DFT results

| Formula | Method | Remark | Result |
|---|---|---|---|
| GaP(110) [F-43m]/BP(110) [F-43m] heterostructure | r²SCAN+rVV10 with HSE06 band edges | - | valence band offset ΔEv (positive if lower in BP) -0.416 eV; conduction band offset ΔEc (positive if lower in BP) -0.154 eV |
| SiGe(110) [F-43m]/InAs(110) [F-43m] heterostructure | r²SCAN+rVV10 with HSE06 band edges | - | valence band offset ΔEv (positive if lower in InAs) 0.923 eV; conduction band offset ΔEc (positive if lower in InAs) 1.64 eV |
| Ba2ZrO4(001) [I4/mmm]/ZrO2(001) [P4_2/nmc] heterostructure | r²SCAN+rVV10 with HSE06 band edges | - | valence band offset ΔEv (positive if lower in ZrO2) 3.77 eV; conduction band offset ΔEc (positive if lower in ZrO2) 2.69 eV |
| GdTaO4(11-1) [P2/c]/Ag2GeS3(100) [Cmc2_1] heterostructure | r²SCAN+rVV10 with HSE06 band edges | 4f levels left out | valence band offset ΔEv (positive if lower in Ag2GeS3) -1.93 eV; conduction band offset ΔEc (positive if lower in Ag2GeS3) 2.05 eV |
| LaSeF(10-10) [P6_3/mmc]/CsF(100) [Fm-3m] heterostructure | r²SCAN+rVV10 with HSE06 band edges | - | valence band offset ΔEv (positive if lower in CsF) 3.18 eV; conduction band offset ΔEc (positive if lower in CsF) -1.72 eV |
| BaTiO3(100) [Amm2]/InSe(0001) [P-6m2] heterostructure | r²SCAN+rVV10 with HSE06 band edges | - | valence band offset ΔEv (positive if lower in InSe) -1.67 eV; conduction band offset ΔEc (positive if lower in InSe) 0.746 eV |
| BaO(100) [Fm-3m]/BP(100) [F-43m] heterostructure | r²SCAN+rVV10 with HSE06 band edges | - | valence band offset ΔEv (positive if lower in BP) -2.28 eV; conduction band offset ΔEc (positive if lower in BP) -1.00 eV |
| Fm-3m LiI(111) on C2221 Y3TaO7(110) | r²SCAN+rVV10 with HSE06 band edges | - | valence band offset ΔEv (positive if lower in Y3TaO7) 0.316 eV; conduction band offset ΔEc (positive if lower in Y3TaO7) 0.214 eV |
| RbCaF3(100) [Pm-3m]/Si(100) [Fd-3m] heterostructure, lattice match 2 | r²SCAN+rVV10 with HSE06 band edges | - | valence band offset ΔEv (positive if lower in Si) -5.40 eV; conduction band offset ΔEc (positive if lower in Si) 2.20 eV |
| SrBi2O4(100) [C2/m]/BN(100) [F-43m] heterostructure, lattice match 2 | r²SCAN+rVV10 with HSE06 band edges | - | valence band offset ΔEv (positive if lower in BN) -1.65 eV; conduction band offset ΔEc (positive if lower in BN) -3.91 eV |
| BaSnO3(100) [Pm-3m]/KTaO3(100) [Pm-3m] heterostructure | r²SCAN+rVV10 with HSE06 band edges | - | valence band offset ΔEv (positive if lower in KTaO3) 1.11 eV; conduction band offset ΔEc (positive if lower in KTaO3) 0.262 eV |
| MgCl2(0001) [P-3m1]/Na2PtO2(011) [Immm] heterostructure, lattice match 2 | r²SCAN+rVV10 with HSE06 band edges | - | valence band offset ΔEv (positive if lower in Na2PtO2) -5.91 eV; conduction band offset ΔEc (positive if lower in Na2PtO2) -2.10 eV |
| YCuO2(10-10) [P6_3/mmc]/NaYS2(0001) [R-3m] heterostructure | r²SCAN+rVV10 with HSE06 band edges | - | valence band offset ΔEv (positive if lower in NaYS2) -0.606 eV; conduction band offset ΔEc (positive if lower in NaYS2) 0.141 eV |
| PbTi3O7(001) [P2_1/m]/BP(111)A [F-43m] heterostructure, lattice match 2 | r²SCAN+rVV10 with HSE06 band edges | - | valence band offset ΔEv (positive if lower in BP) -1.85 eV; conduction band offset ΔEc (positive if lower in BP) -0.511 eV |
| SnS(100) [Pnma]/MoTe2(0001) [P6_3/mmc] heterostructure | r²SCAN+rVV10 with HSE06 band edges | - | valence band offset ΔEv (positive if lower in MoTe2) 0.364 eV; conduction band offset ΔEc (positive if lower in MoTe2) 0.384 eV |
| SrTe(100) [Fm-3m]/CdTe(110) [F-43m] heterostructure, lattice match 2 | r²SCAN+rVV10 with HSE06 band edges | - | valence band offset ΔEv (positive if lower in CdTe) 0.0492 eV; conduction band offset ΔEc (positive if lower in CdTe) 0.956 eV |
| MgF2(101) [P4_2/mnm]/PbO(100) [Pbcm] heterostructure | r²SCAN+rVV10 with HSE06 band edges | - | valence band offset ΔEv (positive if lower in PbO) -5.13 eV; conduction band offset ΔEc (positive if lower in PbO) 1.60 eV |
| R-3m MgAl2Se4(0001) on Pbam Ca2SnO4(010) | r²SCAN+rVV10 with HSE06 band edges | - | valence band offset ΔEv (positive if lower in Ca2SnO4) 1.83 eV; conduction band offset ΔEc (positive if lower in Ca2SnO4) -0.689 eV |
| Si(111) [Fd-3m]/K2O(111) [Fm-3m] heterostructure | r²SCAN+rVV10 with HSE06 band edges | - | valence band offset ΔEv (positive if lower in K2O) 0.119 eV; conduction band offset ΔEc (positive if lower in K2O) -1.98 eV |
| Li3As(0001) [P6_3/mmc]/AlSb(111)A [F-43m] heterostructure, lattice match 2 | r²SCAN+rVV10 with HSE06 band edges | - | valence band offset ΔEv (positive if lower in AlSb) -0.114 eV; conduction band offset ΔEc (positive if lower in AlSb) -0.587 eV |
| Sb2Se3(100) [Pnma]/AlP(100) [F-43m] heterostructure | r²SCAN+rVV10 with HSE06 band edges | - | valence band offset ΔEv (positive if lower in AlP) 0.361 eV; conduction band offset ΔEc (positive if lower in AlP) -0.563 eV |
| BaMgF4(010) [Cmc2_1]/BaSnO3(100) [Pm-3m] heterostructure, lattice match 3 | r²SCAN+rVV10 with HSE06 band edges | - | valence band offset ΔEv (positive if lower in BaSnO3) -2.32 eV; conduction band offset ΔEc (positive if lower in BaSnO3) 4.56 eV |
| AlSb(110) [F-43m]/SrS(100) [Fm-3m] heterostructure | r²SCAN+rVV10 with HSE06 band edges | - | valence band offset ΔEv (positive if lower in SrS) 1.79 eV; conduction band offset ΔEc (positive if lower in SrS) -0.0711 eV |
| K3OI(100) [Pm-3m]/CaO(100) [Fm-3m] heterostructure | r²SCAN+rVV10 with HSE06 band edges | - | valence band offset ΔEv (positive if lower in CaO) 1.38 eV; conduction band offset ΔEc (positive if lower in CaO) -1.58 eV |
| La4Ti3O12(0001) [R-3]/SnO2(101) [P4_2/mnm] heterostructure | r²SCAN+rVV10 with HSE06 band edges | - | valence band offset ΔEv (positive if lower in SnO2) 0.900 eV; conduction band offset ΔEc (positive if lower in SnO2) 2.54 eV |
| RbLuO2(0001) [R-3m]/CrGeTe3(0001) [R-3] heterostructure | r²SCAN+rVV10 with HSE06 band edges | - | valence band offset ΔEv (positive if lower in CrGeTe3) -0.416 eV |
| R-3m MgAl2Se4(0001) on P63/mmc MoSe2(0001) | r²SCAN+rVV10 with HSE06 band edges | - | valence band offset ΔEv (positive if lower in MoSe2) -0.0321 eV; conduction band offset ΔEc (positive if lower in MoSe2) 0.525 eV |
| Ca2V2O7(001) [P-1]/CuInS2(110) [I-42d] heterostructure | r²SCAN+rVV10 with HSE06 band edges | - | valence band offset ΔEv (positive if lower in CuInS2) -3.17 eV; conduction band offset ΔEc (positive if lower in CuInS2) 0.151 eV |
| P-62m SrP(10-10) on I4/mmm Ca4P2O(110) | r²SCAN+rVV10 with HSE06 band edges | - | valence band offset ΔEv (positive if lower in Ca4P2O) 0.371 eV; conduction band offset ΔEc (positive if lower in Ca4P2O) -0.528 eV |
| Pnma TcP3(100) on P21 HfZrO4(001) [ferroelectric hafnia (100)] | r²SCAN+rVV10 with HSE06 band edges | - | valence band offset ΔEv (positive if lower in HfZrO4) 3.86 eV; conduction band offset ΔEc (positive if lower in HfZrO4) -0.905 eV |
| HoNiSb(100) [F-43m]/BaSnO3(100) [Pm-3m] heterostructure | r²SCAN+rVV10 with HSE06 band edges | 4f levels left out | valence band offset ΔEv (positive if lower in BaSnO3) 3.38 eV; conduction band offset ΔEc (positive if lower in BaSnO3) 1.21 eV |
| Ba3SiO5(112) [I4/mcm]/BeSe(110) [F-43m] heterostructure | r²SCAN+rVV10 with HSE06 band edges | - | valence band offset ΔEv (positive if lower in BeSe) 2.44 eV; conduction band offset ΔEc (positive if lower in BeSe) 4.05 eV |